Compound  Case  Functional  Remark  Result
Sc,W-codoped polar orthorhombic Hf0.5Zr0.5O2 (Pca2₁) with 6.25% Sc and 3.12% W on the cation sites  σ = 0, single SQS configuration, Zr15Hf14Sc2WO64  LDA  not checked against measurements  bulk modulus K (VRH) 223 GPa; Hill shear modulus, GH 112 GPa
isolated system of one neutral zinc atom and one neutral tellurium atom  energies in the center-of-mass system, collision at zero impact parameter, lowest state found  scalar-relativistic LDA  not checked against measurements  distance of closest approach r0 at E = 1000 eV 0.639 angstrom; distance of closest approach r0 at E = 3000 eV 0.4583 angstrom